DFT results

compound & symmetry & functional & remark & formation energy [eV/atom] \\
\hline
TiCoGeSi & Pmn21 & HSE06 & doubtful: it includes the strain energy of another functional's geometry & -0.28 \\
ZnRu2W & P4/mmm & PBEsol & - & -0.07 \\
Al2NiRu4Ge3 & Cm & r²SCAN+rVV10 & doubtful: it includes the strain energy of another functional's geometry & -0.42 \\
Sn2CuNiPd4 & Pmmm & SevenNet-l3i5 (machine-learned potential) & - & -0.37 \\
ordered NaTa0.5Nb0.5O3 & R3 & LDA & - & -2.94 \\
RuCaP & P4/nmm & PET-OMAD-S (machine-learned potential) & - & -0.90 \\
Hf3C2 & R-3m & PBEsol & - & -0.84 \\
ordered In1.5Ga0.5SbBi & C2 & PBEsol & - & -0.02 \\